First-principles data

compound & symmetry & method & result \\
\hline
ScPd$_6$Au & P4/mmm & DFT-r2SCAN & field gradient Vzz (Sc) -1.31 ×10²¹ V/m²; field gradient's asymmetry (Sc) 0.00; quadrupole coupling size (Sc) 6.99 MHz; highest NQR line (Sc) 1.50 MHz \\
Ac2CrO8Te & P-1, No. 2 & DFT-r2SCAN & distance to the next valence band of its spin 0.95 eV \\
Sc$_3$CoSi$_2$ & Pnma & DFT-r2SCAN & mean Bader charge (Sc) 1.49 e; mean Bader charge (Co) -1.08 e; mean Bader charge (Si) -1.69 e \\
RbTlSnBr4 & I4mm & r2SCAN+rVV10 & hole mass (in the ab plane) 0.10 m_e \\
Bi$_6$SnTe$_{10}$ & R$\bar{3}$m & r2SCAN+rVV10 & electrons per atom (filled shells, Te 5s) 1.9; band centre from the valence band top (filled shells, Te 5s) -10.87 eV; electrons per atom (filled shells, Te 5p) 4.3; band centre from the valence band top (filled shells, Te 5p) -2.38 eV \\
Pd$_2$Pt$_8$Zn & C2/m & DFT-r2SCAN & nearest neighbours (Pt–Zn) 2.70 Å; nearest neighbours (Pt–Pt) 2.73 Å; nearest neighbours (Pd–Pt) 2.74 Å \\
Ru$_2$NbIn & Fm$\bar{3}$m & DFT-r2SCAN & bulk over shear modulus 2.07; longitudinal sound speed 5.96 km/s; transverse sound speed 3.23 km/s; mean sound speed 3.61 km/s; Debye temperature 427 K; minimum lattice thermal conductivity 1.1 W/(m K) \\
ScZn2Ga & Cmcm & DFT-r2SCAN & absorption of a small sphere in water (400 to 700 nm) 14 μm²/μm³; absorption of a small sphere in water (700 to 1350 nm) 5.0 μm²/μm³ \\
Li$_3$CeU$_2$Se$_6$ & C2/m & DFT-r2SCAN & distance to the next valence band of its spin 0.01 eV \\
HgPdF4 & P21/c & DFT-r2SCAN & electron mass (along b) 0.51 m_e; electron mass (at 18° from [10−1]) 0.53 m_e; electron mass (at 19° from [101]) 0.62 m_e \\
FeNi3 & R-3m & DFT-r2SCAN & log moment slope with log volume 0.59; hydrostatic bulk modulus 205 GPa \\
pyrite-type PbO$_2$ & Pa$\bar{3}$ & DFT-r2SCAN & interband ε2 (3 eV) 3.1; interband ε2 (5 eV) 6.6 \\
Ca$_2$N$_2$S & C2/c & DFT-r2SCAN & elastic constant (C46) -15.4 GPa \\
Pt4Ge3Si & Pm & DFT-r2SCAN & states at Fermi level with spin-orbit coupling 0.24 per eV per atom \\
Nb2IrAu & P4/mmm & DFT-r2SCAN & volume 16.6 Å³/atom \\
NbFe$_4$Cu & F$\bar{4}$3m & DFT-r2SCAN & colour CIELAB (L*) 82; colour CIELAB (a*) -1; colour CIELAB (b*) 8; colour CIELAB (C*) 8 \\